Crystal, Symmetry, Theory, Calculated E_gap [eV]
YRh2Ga3, P6/mmm, MS2, 0.00
hexagonal Al3PtY3Si2, "P-62m, no. 189", DFT-HSE06, 0.00
hexagonal CuKTe, "P-6m2, no. 187", evGW0@r2SCAN, 1.45
trigonal Au2Co2Mo, "P-3m1, no. 164", rev-vdW-DF2, 0.00